We ran LAK on monoclinic Al3As2In3P4 [Cm] (remark: doubtful) and found that its effective mass of electrons is 0.39 m0.

We ran PBE+D3(BJ) on a two-dimensional crystal of monoclinic S3Sb4Te3 [Cm] (1L) and found that its effective mass of electrons is 0.15 m0.

We ran GGA-PBEsol on tetragonal GeHf4O16Si2Sn [P-4m2] and found that its effective mass of electrons is 0.68 m0.

We ran GGA-PBEsol on monoclinic Hf2In2O7 [C2/m] and found that its effective mass of electrons is 0.46 m0.

We ran PBE+D3(BJ) on W4S3O5 [Cm] (remark: doubtful) and found that its effective mass of electrons is 0.58 m0.

When trigonal AlAsGa2P2 [P3m1] is calculated with PBE+SOC, the effective mass of electrons is 0.37 m0.

We ran LDA on orthorhombic AlInN4Sc2 [Pmm2] and found that its effective mass of electrons is 0.55 m0.

When rhombohedral Pb5Se4Te [R-3m] is calculated with GGA-PBEsol (remark: doubtful: the gap is so narrow that the bands may be inverted), the effective mass of electrons is 0.11 m0.

We ran r2SCAN+D3(BJ) on rhombohedral Ga2InN6Sc3 [R3] and found that its effective mass of electrons is 0.22 m0.

When monoclinic Al2In2OS5 [C2] is calculated with WC, the effective mass of electrons is 0.14 m0.

When a two-dimensional crystal of 2H-Te2W (1L) is calculated with LDA, the effective mass of electrons is 0.33 m0.

When rhombohedral MgPbSeTe [R3m] is calculated with LDA, the effective mass of electrons is 0.22 m0.

We ran rev-vdW-DF2 on monoclinic HfSSe [P21/m] and found that its effective mass of electrons is 0.74 m0.

When Zn5Se2Te3 [R3m] is calculated with WC, the effective mass of electrons is 0.08 m0.

We ran optB86b-vdW on monoclinic CdCl4Mg [C2/m] and found that its effective mass of electrons is 0.44 m0.

We ran r2SCAN+rVV10 on a two-dimensional crystal of hexagonal Ge3O9Sb2 [P63/m] (2L) and found that its effective mass of electrons is 1.93 m0.

When ScAl4GaN6 [Cm] is calculated with GGA-PBEsol, the effective mass of electrons is 0.58 m0.

When monoclinic CdMgO4Zn2 [Pm] is calculated with r2SCAN+D3(BJ), the effective mass of electrons is 0.21 m0.

We ran PBE+D3(BJ)+U on tetragonal O4Sn3Zn [I4mm] and found that its effective mass of electrons is 0.33 m0.

We ran GGA-PBEsol on ScInO3 [R3c] and found that its effective mass of electrons is 0.39 m0.

We ran GGA-PBE on monoclinic InLa2O6Sc [P21/c] and found that its effective mass of electrons is 0.58 m0.

When KNa3Te2 [P-4m2] is calculated with SCAN, the effective mass of electrons is 0.25 m0.

We ran PBE+D3 on monoclinic Cd3MgO6Zn2 [Cm] and found that its effective mass of electrons is 0.10 m0.

We ran PBE+D3(BJ) on TaCl4 [C2/m] and found that its effective mass of electrons is 2.15 m0.